DFT results

ZrHfSi in Ima2, orthorhombic
functional: DFT-r2SCAN
per-atom electron population of the occupied Hf(5d) states: 3.1
Hf 5d-band center vs. EF (occupied states): -1.58 eV
per-atom electron population of the occupied Zr(4d) states: 3.1
Zr 4d-band center vs. EF (occupied states): -1.55 eV
per-atom electron population of the occupied Si(3p) states: 3.0
Si 3p-band center vs. EF (occupied states): -3.08 eV

C₅H₆S₄ in C2/c, monoclinic
functional: r2SCAN+rVV10
conduction-band effective mass along the bc-plane normal: 5.2 m0
electron effective mass along the c axis: 8.5 m0
effective mass of electrons along the crystallographic b axis: 21 m0

ZnSc₃O in Cmcm, orthorhombic
functional: DFT-r2SCAN
bulk elastic modulus: 102 GPa

RhNiY₂O₆ in C2/m, monoclinic
functional: DFT-HSE06
maximum absolute local magnetic moment on Ni (atomic-sphere integration): 1.66 Bohr magnetons
maximum absolute local magnetic moment on Rh (atomic-sphere integration): 0.58 Bohr magnetons
maximum absolute local magnetic moment on O (atomic-sphere integration): 0.10 Bohr magnetons